{"formula": "Zr3Bi2Sb", "sg": "Cmcm, No. 63", "case": "[010] axis strained uniaxially by -4.5%", "xc": "r2SCAN+SOC", "density of states within about 0.4 eV of the Fermi level [states/eV per atom]": 0.593}